First-principles data

transition-state theory on PBE0-D3(BJ) predicts that the gas-phase reaction SnMe(NMe2)3 → SnHMe(NMe2)2 + MeN=CH2 (remark: not checked against measurements) has a base-10 logarithm of the high-pressure limiting rate constant (in s⁻¹) at 200 °C of -12.8, a base-10 logarithm of the high-pressure limiting rate constant (in s⁻¹) at 300 °C of -8.2 and a base-10 logarithm of the high-pressure limiting rate constant (in s⁻¹) at 400 °C of -5.0.
transition-state theory on ωB97M-V//PBE0-D3(BJ) predicts that the gas-phase reaction AlH2(OEt) → AlH + EtOH (remark: not checked against measurements) has a base-10 logarithm of the high-pressure limiting rate constant (in s⁻¹) at 200 °C of -19.6, a base-10 logarithm of the high-pressure limiting rate constant (in s⁻¹) at 300 °C of -13.8 and a base-10 logarithm of the high-pressure limiting rate constant (in s⁻¹) at 400 °C of -9.7.